First-principles data

Compound & Case & Functional & Remark & log10 of the equilibrium fractional coverage of the molecular (non-dissociated) precursor state at 400 °C, ignoring its reactions \\
\hline
bare Ru(0001) & MoCl5 adsorbed on a full inhibitor layer of butanethiol (bound by BuSH → C4H9S* + ½ H2; 5.7 per nm²), less one molecule per cell,, 1.57 nm² cell, gas at 10 Pa & transition-state theory on rev-vdW-DF2//r2SCAN+rVV10 & not checked against measurements; it binds more strongly between the inhibitors; the adsorbed precursor is ionized, so this holds only at about one per cell; with estimated vibrations & -1.4 \\